First-principles data

## Pbcn Hf0.5Zr0.5O2 (101) slab in vacuum (8 cation layers), indices based on a 4.9 × 5.7 × 5.2 Å unit cell, layered Hf/Zr ordering, 3 adsorbed H2O per face, 41 Å² surface cell
r2SCAN+rVV10 results
remark: not checked against measurements
energy relative to the bulk monoclinic (P21/c) phase and free H2O at 0 K: 113.0 meV per cation
energy of the crystal that it was cut from relative to the bulk monoclinic (P21/c) phase: 131.9 meV per cation

## Pbcn ZrO2 (010) slab in vacuum (6 cation layers), orientation given for a 5.0 × 5.6 × 5.2 Å bulk cell, each surface carrying 1 adsorbed H2O per 26 Å²
r2SCAN on r2SCAN+rVV10 geometries results
remark: not checked against measurements; the Pbcn crystal isn't quite a minimum; it may have no barrier to the lower form; only metastable
energy relative to the bulk monoclinic (P21/c) phase and free H2O at 0 K: 283.1 meV per cation